Computed values

MFM capacitor at V = 0 (film: Pca21 Hf0.5Zr0.5O2 (001), both electrodes: W (110)), 8 cation planes thick, ordered alloy, bcc W strained to fit the film, abrupt single-domain model, polarization counted from cubic fluorite, with Hf in place of all the outermost cations at its top interface, polarized toward the top interface, planes counted from the interface that the polarization points away from by r²SCAN+rVV10 (remark: not checked against measurements) => average cation charge from Bader analysis in cation layer 1 2.45 e, average cation charge from Bader analysis in cation layer 2 2.67 e, average cation charge from Bader analysis in cation layer 3 2.67 e, average cation charge from Bader analysis in cation layer 4 2.67 e, average cation charge from Bader analysis in cation layer 5 2.67 e, average cation charge from Bader analysis in cation layer 6 2.67 e
GaN (0001) slab carrying 0.75 F per top Ga, ligand transfer F* + Hhfac → hfac* + HF, which hands hfac to a top Ga atom (originally bonded to 3 N and 3 F), periodic surface cell, 1.40 nm² in area by transition-state theory on HSE06-D3(BJ)//r²SCAN+rVV10 (remark: r2SCAN+rVV10 missed its lab check on barriers; a higher saddle may lie on the way; other bonds change too; the polar slab has an unscreened field; the products lie above the transition state) => log10 of the first-order rate constant in s⁻¹ for reaction of the adsorbed reactant at 150 °C 8.7, log10 of the first-order rate constant in s⁻¹ for reaction of the adsorbed reactant at 250 °C 9.4, log10 of the first-order rate constant in s⁻¹ for reaction of the adsorbed reactant at 350 °C 9.9
a 3-atom Zn cluster on 4H-SiC(0001), with one H on each top Si atom, unreacted with the surface by PBEsol (remark: the same calculation in r2SCAN+rVV10 missed its lab check; the heaped form may be barely stable, or a saddle) => E(heaped or upright) − E(flat-lying) 0.19 eV
ζ-niobium(V) oxide, La at the Nb position, chemical potentials referenced to the elemental phases by rev-vdW-DF2 with HSE06 band edges (remark: not converged with the cell's size; not checked against measurements) => defect formation energy with EF halfway between the VBM and CBM 1.74 eV, lowest-formation-energy charge state at midgap -2 e
cubic nickel disilicide (Fm-3m), Ta solute, rich limits from the elemental reference phases or the onset of spontaneous vacancy formation, neglecting secondary compound phases by PBEsol on r²SCAN geometries (remark: not checked against measurements; this route is in doubt) => equilibrium interstitial diffusion activation energy Q in the Ni-rich limit, measured from its lowest-energy site 5.19 eV, equilibrium interstitial diffusion activation energy Q in the Si-rich limit, measured from its lowest-energy site 5.12 eV
Al diffusion in Cu (bulk) by rev-vdW-DF2 (remark: the same calculation in r2SCAN missed its lab check) => Arrhenius activation energy for diffusion, including any point-defect formation term 1.77 eV
chlorinated rutile TiO2(110), with 2.6 terminal Cl and 2.6 bridging Cl per nm², recoil ejection of Cl from the surface, outward normal impulse on an outermost chlorine atom bound to 1 surface titanium atom, recoil energy 4.646 eV, one trajectory in a 1.15 nm² simulation cell at 0 K by r²SCAN molecular dynamics => outward z-displacement of Cl at time 10.49 fs 0.51 angstrom, outward z-displacement of Cl at time 23.58 fs 1.04 angstrom, outward z-displacement of Cl at time 40.05 fs 1.56 angstrom, outward z-displacement of Cl at time 58.05 fs 2.02 angstrom, outward z-displacement of Cl at time 82.05 fs 2.51 angstrom
hydrolysis of the Si–O bond in Si(OH)3-OTi(OH)3 (titanium silicate cluster model) by water in aqueous solution, +3 explicit H2O, pure H2O, associative by LC-ωPBE-D3(BJ)/SMD//B3LYP-D4 (remark: this method missed its lab check; the change with temperature is unreliable; the metal has fewer neighbors than in many solids, so may react far more easily than its film; the metal may hold too few waters; forms with a further bridge, which can be much lower, were left out) => log10 of the Eyring rate constant per bond (s⁻¹) in pure water at 80 °C 2.6, log10 of the Eyring rate constant per bond (s⁻¹) in pure water at 160 °C 2.8
amorphous InGaZnO4 with a surface OH density of 6.9 nm⁻², band of the Si-O stretch of O bonded to Ga and Si (mixed with the Ga-O stretch of O bonded to Ga and Si; one mode per cell) at the reacting site before the step O-SiH3* + H2O → O-SiH2(OH)* + H2 (earlier: SiH3(NiPr2) binds at O-H and loses NiPr2 as HNiPr2), computational cell 1.2 nm² in area by rev-vdW-DF2 (remark: one small patch, and a learned potential made the glass) => average bond length for the stretching mode 1.639 angstrom
Ga DB (N_3 back-bonds) with added S, Si3N4 on polar GaN, near-interface, depth 0.6 Å in the GaN, Ga-polar (0001) face against Si3N4, interface 1 by HSE06 (remark: one site in one model; the defect moves or rebonds away from this site; the site was built around H, so may be tight; a lower structure may be missing; the passivant also bonds to other atoms; not checked against measurements) => Eb(S) at constant q = -1 (vs. free S atom, Eb > 0 means bound) 3.42 eV, sulfur binding energy referenced to the isolated atom in the n-type limit (Fermi energy at the CBM of GaN, positive if favorable) 3.42 eV
Zn at the Σ3 (112)[1-10] symmetric tilt grain boundary in fcc Rh, substituting for Rh, 1.41 solute atoms per nm² by r²SCAN + Landauer transport (remark: this method missed its lab check on pure metals' clean boundaries; may not be converged) => solute contribution to the specific grain boundary resistance 0.054 fΩ m², resistance-area product 0.421 fΩ m², average probability of electron reflection 49.3 %, Landauer conductance per unit area 1.171 ×10¹⁵ S/m²
HZO (Pc), Au at the Hf position, polar orthorhombic phase, Hf and Zr in alternate (001) planes, charge 0, spin 1/2, about C1 symmetry, nucleus: Zr with 7 O at 2.02 to 2.26 Å, 2.13 Å from the atom with the most spin by r²SCAN on HSE06 geometries (remark: not checked against measurements) => quadrupolar coupling constant of ⁹¹Zr -31.7 MHz